At the DFT (r2SCAN) level, an O atom (bonded to 2 Ga and 2 Zn; 3.47 Å from the defect) at an O vacancy holding two H (charge 0; as two H on metals; the missing O was bonded to 2 Ga and 1 Zn; nearest metals Ga at 1.8 Å, Ga at 1.9 Å, Zn at 2.4 Å, Zn at 2.6 Å and Ga at 3.4 Å) in amorphous ternary oxide containing gallium and zinc in a mole ratio of 1 to 1 (remark: not checked against measurements; a learned potential made the glass; includes a lasting rearrangement of the glass; with the core hole its sign may differ) shows an initial-state O 1s binding-energy shift (relative to its element's mean in the defect-free film) of 0.84 eV and an initial-state O 1s binding-energy shift (relative to the same atom without the defect) of 0.06 eV.